First-principles data

Compound, Symmetry, Method, Result
YTiSb, I4/mmm, r2SCAN+SOC, magnetic anisotropy energy density 0.013 MJ/m³; magnetocrystalline energy 0.0056 meV per magnetic atom
orthorhombic Fe14 Ge1 Ti1, Cmmm, r2SCAN+SOC, magnetic anisotropy energy density 0.24 MJ/m³; magnetocrystalline energy 0.021 meV per magnetic atom; μ₀H_K 0.29 T; magnetic hardness parameter √(K/(μ₀M_s²)) 0.27; theoretical maximum energy product 412 kJ/m³
tetragonal Cr1 Ga2 Mn1 Pd4, P4/mmm, r2SCAN+SOC, magnetic anisotropy energy density 0.32 MJ/m³; magnetocrystalline energy 0.12 meV per magnetic atom
tetragonal Cr1 Cu1 Pd6, P4/mmm, r2SCAN+SOC, magnetic anisotropy energy density -0.73 MJ/m³; magnetocrystalline energy -0.52 meV per magnetic atom
barium monoferrite (BaFe2S4), I4/m, r2SCAN+SOC, magnetic anisotropy energy density -0.11 MJ/m³; magnetocrystalline energy -0.057 meV per magnetic atom
tetragonal Fe1 Pd2 Rh5, I4/mmm, r2SCAN+SOC, magnetic anisotropy energy density 0.18 MJ/m³; magnetocrystalline energy 0.13 meV per magnetic atom; μ₀H_K 0.80 T
Fe3Co4Rh, P4/mmm, r2SCAN+SOC, magnetic anisotropy energy density 0.15 MJ/m³; magnetocrystalline energy 0.012 meV per magnetic atom; μ₀H_K 0.17 T; magnetic hardness parameter √(K/(μ₀M_s²)) 0.20; theoretical maximum energy product 271 kJ/m³
ScCo12B6, R-3m, r2SCAN+SOC, magnetic anisotropy energy density -0.63 MJ/m³; magnetocrystalline energy -0.12 meV per magnetic atom
rhombohedral Hf2 Mn9 Ta1, R-3m, r2SCAN+SOC, magnetic anisotropy energy density 1.40 MJ/m³; magnetocrystalline energy 0.17 meV per magnetic atom
Ti2VIr2CuAl2, P-4m2, r2SCAN+SOC, magnetic anisotropy energy density 0.24 MJ/m³; magnetocrystalline energy 0.17 meV per magnetic atom; μ₀H_K 2.8 T; magnetic hardness parameter √(K/(μ₀M_s²)) 2.52; theoretical maximum energy product 9 kJ/m³
tetragonal As3 Co1 Ir4 La2, P-4m2, r2SCAN+SOC, magnetic anisotropy energy density 1.23 MJ/m³; magnetocrystalline energy 1.4 meV per magnetic atom
monoclinic Au1 Pt6 Rh1, C2/m, r2SCAN+SOC, magnetic anisotropy energy density 2.75 MJ/m³; magnetocrystalline energy 2.1 meV per magnetic atom; μ₀H_K 21 T; magnetic hardness parameter √(K/(μ₀M_s²)) 5.77; theoretical maximum energy product 21 kJ/m³
Sr2FeSbO6, P-1, r2SCAN+SOC, magnetic anisotropy energy density 0.014 MJ/m³
V6Mn5Ga, Immm, r2SCAN+SOC, magnetic anisotropy energy density 0.064 MJ/m³; magnetocrystalline energy 0.0060 meV per magnetic atom
hexagonal Cr1 Ru3 Sc2, P6_3/mmc, r2SCAN+SOC, magnetic anisotropy energy density 0.67 MJ/m³; magnetocrystalline energy 0.40 meV per magnetic atom
TaV4Ga3, Immm, r2SCAN+SOC, magnetic anisotropy energy density 0.028 MJ/m³; magnetocrystalline energy 0.010 meV per magnetic atom
tetragonal In1 Ni1 Pd6, P4/mmm, r2SCAN+SOC, magnetic anisotropy energy density 0.14 MJ/m³; magnetocrystalline energy 0.10 meV per magnetic atom
orthorhombic Fe14 Si1 W1, Cmmm, r2SCAN+SOC, magnetic anisotropy energy density 0.48 MJ/m³; magnetocrystalline energy 0.040 meV per magnetic atom; μ₀H_K 0.57 T; magnetic hardness parameter √(K/(μ₀M_s²)) 0.37; theoretical maximum energy product 694 kJ/m³
rhombohedral Cr1 Mg1 S8 V3, R3m, r2SCAN+SOC, magnetic anisotropy energy density -0.057 MJ/m³; magnetocrystalline energy -0.021 meV per magnetic atom
monoclinic Co1 Ni1 Pd3, P2_1/m, r2SCAN+SOC, magnetic anisotropy energy density 0.41 MJ/m³; magnetocrystalline energy 0.085 meV per magnetic atom; μ₀H_K 1.5 T; magnetic hardness parameter √(K/(μ₀M_s²)) 1.07; theoretical maximum energy product 88 kJ/m³
tetragonal Ag1 Cr1 Ti2, P4/mmm, r2SCAN+SOC, magnetic anisotropy energy density -0.073 MJ/m³; magnetocrystalline energy -0.029 meV per magnetic atom
tetragonal Fe1 Hf2 Mn1, P4/mmm, r2SCAN+SOC, magnetic anisotropy energy density -4.96 MJ/m³; magnetocrystalline energy -1.0 meV per magnetic atom
orthorhombic Fe4 Ni5, Immm, r2SCAN+SOC, magnetic anisotropy energy density 0.72 MJ/m³; magnetocrystalline energy 0.050 meV per magnetic atom; μ₀H_K 1.0 T; magnetic hardness parameter √(K/(μ₀M_s²)) 0.54; theoretical maximum energy product 608 kJ/m³
MnWF6, R-3, r2SCAN+SOC, magnetic anisotropy energy density -41.7 MJ/m³; magnetocrystalline energy -15 meV per magnetic atom